formula; symmetry; case; theory; result
LiBaCl3; R-3c; -; r2SCAN+rVV10; E_form -2.64 eV atom⁻¹
HfTa2W2C5; R-3m; no spin; r2SCAN; E_form -0.39 eV atom⁻¹
ordered MnSe0.5S0.5; R3m; -; r2SCAN; computed VBM–CBM gap 1.97 eV
WCrSi4N8; P-6m2; -; r2SCAN+rVV10; "G 96 GPa; Young's modulus of elasticity 232 GPa"
ordered ThSe0.5S1.5; Pmc21; -; HSE06; computed smallest direct band-gap energy Eg,dir 1.35 eV
Fe2K7F11; Cmmm; -; r2SCAN+U; "maximum magnetic moment on an individual atom 3.40 μ_B; magnetization 0.00 T; energy advantage of parallel spin alignment over the best alternative arrangement -33 meV per magnetic atom"
TlOs(PO4)2; P-3; -; r2SCAN; computed smallest direct band-gap energy Eg,dir 1.19 eV
FeCoSr2O6; P4/mmm; -; r2SCAN; E_form -2.12 eV atom⁻¹